Compound, Space group, System, Method, Remark, Result
Ga3Mn2, P4/m, "tin incorporated on the gallium sublattice (SnGa) (next to 8 Ga and 4 Mn), 1/18 substitution", r²SCAN+rVV10, doubtful, total spin magnetic moment of the cell 37.46 μB
D022 InPd3, -, -, optPBE-vdW, "doubtful: the average over energy may be far from the value at the Fermi level itself, and can even change the other way", electronic density of states near the Fermi level (within about 0.4 eV) 0.547 states/eV per atom
Ag4GaSn, C2/m, "neutral B interstitial, 24-atom cell", HISS, -, electronic density of states near the Fermi level (within about 0.4 eV) 0.248 states/eV per atom
Nb2Ta4HfC7, C2/m, "neutral nitrogen interstitial defect (N_i), periodic cell with 28 atoms", LDA, -, electronic density of states near the Fermi level (within about 0.4 eV) 0.295 states/eV per atom
AlGa2Fe6(100), C2/m, 3.9 Å thick, r2SCAN, "doubtful: the cells may differ in a second way, such as a distortion that only some of them made, so their differences needn't come from the stated change", surface energy 1.93 J m-2
In5Hf4Sc, P4/mmm, "neutral hafnium antisite on the scandium site (HfSc), 40-atom cell, chemical potentials of the pure elements", MS-B86bl, doubtful: it includes the strain energy of another functional's geometry, defect formation energy 0.62 eV
Hg3Cd4Se3Te4, Cm, "neutral tellurium vacancy defect (VTe) (site 3 of 4), 42-atom cell, chemical potentials of the pure elements", PBEsol, doubtful: it relaxed to a cell whose proportions differ from the given one's by over 8%, defect formation energy 1.45 eV
Fe2Al, I4/mmm, -, MEAM (force field), -, V/N 12.0 Å^3/atom